DFT results

Formula & Space group & System & Theory & Remark & Result \\
\hline
AlN & - & B_Al–C_N complex, charge 0, C1 but nearly Cs symmetry, atom: the defect's B, with 1 C and 3 N as neighbours & RPBE at r2SCAN's lattice & - & Einstein wavenumber ν̃_E in the stiffest direction with the remaining atoms held fixed 753 cm^-1 \\
4H-SiC & - & F_C–O_i complex, 4H polytype, charge 0, Cs symmetry, atom: the defect's O, with 2 Si as neighbours & r²SCAN & - & Einstein wavenumber ν̃_E in the stiffest direction with the remaining atoms held fixed 896 cm^-1; Einstein-oscillator wavenumber ν̃_E for one atom vibrating along its second-stiffest axis in an otherwise rigid lattice 566 cm^-1; single-atom vibrational frequency in the softest direction with all other atoms frozen 306 cm^-1 \\
CuAu-I ordered In0.5Ga0.5As & - & Si_Ga–Zn_Ga complex, In and Ga in alternate (001) planes (the real alloy is mostly random), charge 0, Cs symmetry, atom: the defect's Si, with 4 As as neighbours & r²SCAN & - & Einstein wavenumber ν̃_E in the stiffest direction with the remaining atoms held fixed 338 cm^-1; Einstein-oscillator wavenumber ν̃_E for one atom vibrating along its second-stiffest axis in an otherwise rigid lattice 320 cm^-1; single-atom vibrational frequency in the softest direction with all other atoms frozen 318 cm^-1 \\
ordered Hf0.5Zr0.5O2 & Pc, No. 7 & C_O–Si_Hf complex, polar orthorhombic phase, Hf and Zr in alternate (001) planes, charge -2, at a 4-fold site of O, C1 symmetry, atom: the defect's C, with 1 Si, 2 Zr, 1 Hf and 2 O as neighbours & r²SCAN & the structure may be metastable in r2SCAN & Einstein wavenumber ν̃_E in the stiffest direction with the remaining atoms held fixed 814 cm^-1; Einstein-oscillator wavenumber ν̃_E for one atom vibrating along its second-stiffest axis in an otherwise rigid lattice 601 cm^-1; single-atom vibrational frequency in the softest direction with all other atoms frozen 571 cm^-1 \\
BN & F-43m, No. 216 & Si_B–v_B complex, charge +1, Cs symmetry, atom: the defect's Si, with 4 N as neighbours & r²SCAN & the ground state's spin is unsure & Einstein wavenumber ν̃_E in the stiffest direction with the remaining atoms held fixed 710 cm^-1; Einstein-oscillator wavenumber ν̃_E for one atom vibrating along its second-stiffest axis in an otherwise rigid lattice 684 cm^-1; single-atom vibrational frequency in the softest direction with all other atoms frozen 628 cm^-1 \\
o-HfO2 & Pca2_1, No. 29 & H_i–O_i complex, charge -3, C1 symmetry, atom: the defect's O, with 3 Hf, 4 O and 1 H as neighbours & r²SCAN & - & Einstein wavenumber ν̃_E in the stiffest direction with the remaining atoms held fixed 674 cm^-1; Einstein-oscillator wavenumber ν̃_E for one atom vibrating along its second-stiffest axis in an otherwise rigid lattice 607 cm^-1; single-atom vibrational frequency in the softest direction with all other atoms frozen 465 cm^-1 \\
hexagonal La2O3 & P-3m1 & N on O's site next to N on O's site, charge +2, at a 6-fold site of O and a 4-fold site of O, Cs symmetry, atom: one of the defect's two N, with 1 N and 4 La as neighbours & r²SCAN & - & Einstein wavenumber ν̃_E in the stiffest direction with the remaining atoms held fixed 1047 cm^-1; Einstein-oscillator wavenumber ν̃_E for one atom vibrating along its second-stiffest axis in an otherwise rigid lattice 444 cm^-1; single-atom vibrational frequency in the softest direction with all other atoms frozen 274 cm^-1 \\
β-Ga2O3 & - & Be_Ga–C_O complex, charge +1, at a 4-fold site of Ga, 4-fold site of Ga and a 3-fold site of O, C1 symmetry, atom: the defect's Be, with 2 O and 1 C as neighbours & r²SCAN & - & Einstein wavenumber ν̃_E in the stiffest direction with the remaining atoms held fixed 932 cm^-1; Einstein-oscillator wavenumber ν̃_E for one atom vibrating along its second-stiffest axis in an otherwise rigid lattice 836 cm^-1; single-atom vibrational frequency in the softest direction with all other atoms frozen 449 cm^-1 \\
InP & - & point defect Si_In, charge +1, Td symmetry, atom: the defect's Si, with 4 P as neighbours & r²SCAN & further local modes may be missing & Einstein wavenumber ν̃_E in the stiffest direction with the remaining atoms held fixed 341 cm^-1; Einstein-oscillator wavenumber ν̃_E for one atom vibrating along its second-stiffest axis in an otherwise rigid lattice 340 cm^-1; single-atom vibrational frequency in the softest direction with all other atoms frozen 340 cm^-1 \\
C & Fd-3m, No. 227 & B_C–N_C complex, charge -1, Cs symmetry, atom: the defect's B, with 1 N and 3 C as neighbours & r²SCAN & - & Einstein wavenumber ν̃_E in the stiffest direction with the remaining atoms held fixed 1026 cm^-1; Einstein-oscillator wavenumber ν̃_E for one atom vibrating along its second-stiffest axis in an otherwise rigid lattice 1010 cm^-1; single-atom vibrational frequency in the softest direction with all other atoms frozen 970 cm^-1 \\
Si & - & Ge_Si–Li_i complex, charge +1, C3v symmetry, atom: the defect's Li, with 1 Ge and 9 Si as neighbours & r²SCAN & - & Einstein wavenumber ν̃_E in the stiffest direction with the remaining atoms held fixed 401 cm^-1; Einstein-oscillator wavenumber ν̃_E for one atom vibrating along its second-stiffest axis in an otherwise rigid lattice 392 cm^-1; single-atom vibrational frequency in the softest direction with all other atoms frozen 391 cm^-1; largest wavenumber from the one-atom partial Hessian (rest of the 64-site supercell frozen, one k-point) 403 cm^-1 \\
AlAs & - & Si_Al–v_Al complex, charge 0, Cs symmetry, atom: the defect's Si, with 4 As as neighbours & RPBE at r2SCAN's lattice & the ground state's spin is unsure & largest wavenumber from the one-atom partial Hessian (rest of the 64-site supercell frozen, one k-point) 352 cm^-1 \\
monoclinic ZrO2 & - & C_O–Y_Zr complex, charge -1, at a 4-fold site of O, C1 symmetry, atom: the defect's C, with 1 O, 3 Zr and 1 Y as neighbours & r²SCAN & - & Einstein wavenumber ν̃_E in the stiffest direction with the remaining atoms held fixed 776 cm^-1; Einstein-oscillator wavenumber ν̃_E for one atom vibrating along its second-stiffest axis in an otherwise rigid lattice 631 cm^-1; single-atom vibrational frequency in the softest direction with all other atoms frozen 531 cm^-1 \\
GaP & - & point defect O_P, charge 0, C3v symmetry, atom: the defect's O, with 3 Ga as neighbours & r²SCAN & - & Einstein wavenumber ν̃_E in the stiffest direction with the remaining atoms held fixed 387 cm^-1; Einstein-oscillator wavenumber ν̃_E for one atom vibrating along its second-stiffest axis in an otherwise rigid lattice 386 cm^-1; single-atom vibrational frequency in the softest direction with all other atoms frozen 197 cm^-1 \\
Si2N2O & Cmc2_1, No. 36 & Al_Si–Al_Si complex, charge 0, C1 symmetry, atom: the defect's Al, with 1 O and 3 N as neighbours & r²SCAN & a nearby empty level may soften the modes too much & Einstein wavenumber ν̃_E in the stiffest direction with the remaining atoms held fixed 587 cm^-1; Einstein-oscillator wavenumber ν̃_E for one atom vibrating along its second-stiffest axis in an otherwise rigid lattice 492 cm^-1; single-atom vibrational frequency in the softest direction with all other atoms frozen 441 cm^-1 \\
GaN & - & Mn_Ga–S_N complex, charge +1, Cs symmetry, atom: the defect's S, with 3 Ga and 1 Mn as neighbours & r²SCAN & - & Einstein wavenumber ν̃_E in the stiffest direction with the remaining atoms held fixed 376 cm^-1; Einstein-oscillator wavenumber ν̃_E for one atom vibrating along its second-stiffest axis in an otherwise rigid lattice 368 cm^-1; single-atom vibrational frequency in the softest direction with all other atoms frozen 345 cm^-1 \\